Calculated properties

| crystal | space group | case | method | V/N [Å^3/atom] |
|---|---|---|---|---|
| Ag2Cu2Al | Imm2 | -1% uniaxial strain along [100] | r²SCAN | 14.4 |